First-principles data

C2H4/Ge(100)-(2×1)-Cl (one Cl bonded to each dimer atom), molecular adsorption, coverage 0.78 nm⁻²
functional: r²SCAN+rVV10
remark: at best metastable, as a reacted form is lower in r2SCAN+rVV10
shortest nonbonded H···Cl distance between adsorbate H and surface Cl: 3.09 Å
largest C-C bond length change, adsorbed minus free molecule: 0.001 Å
largest change in C–H bond distance upon adsorption: 0.001 Å

aniline adsorbed on α-cristobalite SiO2(101) with 4.9 Cl per nm², molecular adsorption, coverage 0.61 nm⁻²
functional: r²SCAN+rVV10
shortest nonbonded H···Cl distance between adsorbate H and surface Cl: 2.62 Å

HBr adsorbed on GaN(0001) with 3/4 ML Cl (three Cl per four top Ga atoms), molecular adsorption, coverage 0.95 nm⁻²
functional: r²SCAN+rVV10
remark: the slab has an unscreened polarization field
shortest nonbonded H···Cl distance between adsorbate H and surface Cl: 2.62 Å
largest change in Br–H bond distance upon adsorption: 0.006 Å